DFT results

When a Zn atom (neighbours O at 1.91, 1.93 and 2.00 Å; H at 1.75 Å; nearest metal Zn at 2.82 Å; 1.75 Å from the defect) at an O vacancy holding one H (charge -1; as H on metal; the missing O was bonded to 1 In and 3 Zn; nearest metals Zn at 1.7 Å, Zn at 1.9 Å, Zn at 2.0 Å, In at 2.4 Å and Zn at 3.6 Å) in amorphous In-Ga-Zn-O (In:Ga:Zn = 1:1:4) is calculated with r2SCAN ΔSCF (remark: not checked against measurements; a learned potential made the glass; it may ionize in a larger cell; metals trap two of the electrons, and in HSE06 such forms are almost never as stable as charge +1; includes a lasting rearrangement of the glass; without the cell's charged background, about 0.2 eV higher per unit of positive charge), the Zn 2p binding energy relative to the average for zinc in the defect-free film is 0.16 eV.

When a Zn atom (neighbours O at 1.93, 2.01 and 2.02 Å; H at 1.65 Å; nearest metal Zn at 2.98 Å; 1.65 Å from the defect) at an O vacancy with one H 4.0 Å away (charge +1; as H on metal; the missing O was bonded to 1 In and 2 Zn; the metals nearest to the vacant site are Zn at 1.8 Å, In at 2.2 Å, Zn at 2.3 Å, In at 2.8 Å and Ga at 3.1 Å) in amorphous InGaZnO4 generated with a cooling rate of 270 K/ps is calculated with r2SCAN ΔSCF (remark: not checked against measurements; a learned potential made the glass; includes a lasting rearrangement of the glass; without the cell's charged background, about 0.2 eV higher per unit of positive charge), the Zn 2p binding energy relative to the average for zinc in the defect-free film is 0.28 eV.

When a Zn atom (neighbours O at 1.90, 1.93 and 1.94 Å; H at 1.62 Å; nearest metal Zn at 3.05 Å; 1.62 Å from the defect) at an O vacancy holding two H (charge 0; as two H on metals; the missing O was bonded to 2 In, 1 Ga and 1 Zn; nearest metals Zn at 2.1 Å, In at 2.2 Å, Ga at 2.3 Å, In at 2.4 Å and In at 3.3 Å) in amorphous In-Ga-Zn-O (In:Ga:Zn = 1:2:1) is calculated with LAK ΔSCF on r2SCAN geometries (remark: not checked against measurements; a learned potential made the glass), the Zn 2p binding energy relative to the average for zinc in the defect-free film is -0.44 eV.

We ran HSE06 ΔSCF on a Zn atom (bonded to 4 O at 1.92 to 2.26 Å; 2.6 Å from the defect's centre; 0.9 Å into the amorphous In3GaZn2O8 from the interface) at an O vacancy (charge +2; 0.4 Å into the amorphous Al2O3 from the interface) in a stack of a-Al2O3 on a-In3GaZn2O8 (remark: atoms' shifts narrowly missed their lab check; one small model of the interface; includes a wider rearrangement of the stack) and found that its change in the same atom's Zn 2p binding energy on introducing the defect is 0.26 eV.

We ran HSE06 ΔSCF on r2SCAN geometries on a Zn atom (neighbours O at 1.95, 1.98, 2.03, 2.10 and 2.46 Å; nearest metal Zn at 2.70 Å) in amorphous In-Zn-O with In:Zn = 1:2 (defect-free, quenched sample 3) (remark: not checked against measurements; a learned potential made the glass) and found that its Zn 2p binding energy relative to the average for zinc in the defect-free film is 0.02 eV.

When a Zn atom (neighbours O at 1.95, 1.96 and 2.05 Å; H at 1.64 Å; nearest metal Zn at 2.65 Å; 1.64 Å from the defect) at an O vacancy holding two H (charge +2; as one H on metal and a hydroxyl; the missing O was bonded to 1 Ga and 3 Zn; nearest metals Zn at 1.7 Å, Zn at 2.0 Å, Zn at 2.9 Å, Ga at 3.0 Å and Zn at 3.1 Å) in amorphous Ga-Zn-O with Ga:Zn = 1:2 is calculated with HSE06 ΔSCF on r2SCAN geometries (remark: not checked against measurements; a learned potential made the glass; includes a lasting rearrangement of the glass; without the cell's charged background, about 0.2 eV higher per unit of positive charge), the Zn 2p binding energy relative to the average for zinc in the defect-free film is 0.93 eV.

We ran PBEsol ΔSCF on r2SCAN geometries on Na on Zn's site next to interstitial H in zinc-blende ZnS (F-43m) (charge 0, atom: Zn with 4 S at 2.28 to 2.40 Å and 1 Na at 2.84 Å, 2.8 Å from the defect) (remark: such values missed their lab check, which had only other elements) and found that its Zn 2p core-level shift relative to the perfect crystal is 0.02 eV.

We ran r2SCAN ΔSCF on a metal with a share of the trapped electrons at interstitial H (charge -1; with two electrons trapped on metals) in amorphous In-Ga-Zn-O (In:Ga:Zn = 2:1:3) (remark: not checked against measurements; a learned potential made the glass; without the cell's charged background, about 0.2 eV higher per unit of positive charge; most sites may ionize in a larger cell; some sites include a lasting rearrangement of the glass; most sites are probably less stable than at charge +1) and found that its avg. ΔBE(Zn 2p) (12 Zn sites, vs. mean Zn BE of the defect-free film) is -0.12 eV, its minimum Zn 2p core-level binding-energy shift over 12 Zn sites (relative to the Zn mean in the defect-free film) is -0.40 eV and its ΔBE(Zn 2p) relative to the Zn mean in the defect-free film (max of 12 Zn sites) is 0.33 eV.

We ran LAK ΔSCF on r2SCAN geometries on a Zn atom (with a share of the trapped electrons; neighbours O at 2.00, 2.06 and 2.12 Å; nearest metal Ga at 2.55 Å; 2.35 Å from the defect) at interstitial H (charge -1; as a hydroxyl; nearest metals Ga at 2.3 Å, Zn at 2.3 Å, Zn at 2.6 Å, Zn at 2.7 Å and Zn at 2.8 Å) in amorphous In-Ga-Zn-O (In:Ga:Zn = 1:3:6) (remark: not checked against measurements; a learned potential made the glass; metals trap two of the electrons, and in HSE06 such forms are almost never as stable as charge +1; without the cell's charged background, about 0.2 eV higher per unit of positive charge) and found that its Zn 2p binding energy relative to the average for zinc in the defect-free film is 0.02 eV.